First-principles data

MgIn8 (space group I4/mmm), (001) surface, 4.9 Å film / HSE06 / calculated VBM–CBM gap: 0.00 eV
SrGaP (space group #62) / HSE06 / calculated VBM–CBM gap: 0.00 eV
LiInSe2 (space group #166), (11-20) facet, 11.7 Å slab / HSE06 / calculated VBM–CBM gap: 2.06 eV; vs measured: bulk LiInSe2 (orthorhombic, Pna21): band gap = 2.86 eV (direct)
Mg15Rh3CuHg2 (space group C2/m) / HSE06 / calculated VBM–CBM gap: 0.00 eV
SrPd2Sb2 (space group #129), (100) facet, 6.9 Å slab / HSE06 / calculated VBM–CBM gap: 0.00 eV; vs measured: bulk SrPd2Sb2 (CaBe2Ge2 type, P4/nmm): band gap = 0 eV (a metal, no gap)
SrIrGaO6 (space group P312), (11-20) surface, 5.1 Å film / LDA / calculated VBM–CBM gap: 0.77 eV
In6Al7 (space group #166), (10-11) facet, 9.5 Å slab / HSE06 / calculated VBM–CBM gap: 0.00 eV
Fr2NiCl6 (space group #225), (110) facet, 14.5 Å slab / HISS+SOC / calculated VBM–CBM gap: 2.48 eV
Cs2OsO2F4 (space group #12) / HSE06 / calculated VBM–CBM gap: 3.24 eV
Ti3MoCo2 (space group #123), (101) facet, 8.6 Å slab / HISS / calculated VBM–CBM gap: 0.00 eV
TiNbMo2N4 (space group #187) / HSE06 / calculated VBM–CBM gap: 0.00 eV
Co3NiCu6 (space group C2) / PBEsol / calculated VBM–CBM gap: 0.00 eV